In at the Ga position in rhombohedral Nb2GaC (R-3m) (1 of 7 replaced) was studied in DFT (PBEsol), where its near-Fermi-level density of states (DOS, window half-width ≈ 0.4 eV) equals 0.467 states/eV per atom. Within DFT (PBEsol), Hf at the Zr position (site 2 of 2) in rhombohedral Zr3CrSe6 (R-3) (1 of 9 replaced) is found to have a near-Fermi-level density of states (DOS, window half-width ≈ 0.4 eV) of 0.443 states/eV per atom, a spin polarisation near the Fermi level of 5.65 %, a net spin magnetization integrated over the cell of 8.405 Bohr magnetons and a maximum local spin moment of 2.644 Bohr magnetons. Zr5ScNbRh5 (P1) (close pair) was studied in HSEsol, where its near-Fermi-level density of states (DOS, window half-width ≈ 0.4 eV) equals 0.493 states/eV per atom. Within DFT (PBEsol), hexagonal ZrRh6Ge4 (P-6m2) is found to have a near-Fermi-level density of states (DOS, window half-width ≈ 0.4 eV) of 0.474 states/eV per atom. Within r2SCAN meta-GGA, Cu substituting for Co in Co2NiGa3 (P4/mmm) (1 in 8) is found to have a near-Fermi-level density of states (DOS, window half-width ≈ 0.4 eV) of 0.512 states/eV per atom. Neutral antisite Mg on the Ag sublattice (8-fold site) in triclinic Mg2Sc3Ag3 (P-1) (calculated in a cell of 32 atoms) was studied in r2SCAN meta-GGA, where its near-Fermi-level density of states (DOS, window half-width ≈ 0.4 eV) equals 0.756 states/eV per atom. Hf at the Ti position in Ni3Sn-type Ti3In (1 of 18 replaced) was studied in DFT-LDA, where its near-Fermi-level density of states (DOS, window half-width ≈ 0.4 eV) equals 1.306 states/eV per atom. N substituting for C (next to 3 Si and 1 Ti) in NbTi2SiC4 (P3m1) (1 in 16) was studied in HSE06 hybrid DFT, where its near-Fermi-level density of states (DOS, window half-width ≈ 0.4 eV) equals 0.316 states/eV per atom.